Simulation summary

| Compound | System | Method | Remark | q(E<sub>F</sub> = E<sub>VBM</sub>), a-Hf<sub>0.5</sub>Zr<sub>0.5</sub>O<sub>2</sub> [e] | Stable charge q with the Fermi energy at the amorphous Hf<sub>0.5</sub>Zr<sub>0.5</sub>O<sub>2</sub> conduction-band edge [e] |
|---|---|---|---|---|---|
| O vacancy with added F near the amorphous Hf<sub>0.5</sub>Zr<sub>0.5</sub>O<sub>2</sub>/amorphous SiO<sub>2</sub> interface | in the amorphous Hf<sub>0.5</sub>Zr<sub>0.5</sub>O<sub>2</sub>, 0.3 Å away from interface 1 | HISS | one site in one model; shallow levels aren't counted; includes a wider rearrangement of the stack; its depth differs with its charge | 1 | -1 |